[r2SCAN] Au₂Ir₂Rh₃RuMg₈ (Pm, monoclinic): Rh–neighbour distance averaged over the 8 closest atoms = 2.702 Å, Ru–neighbour distance averaged over the 8 closest atoms = 2.706 Å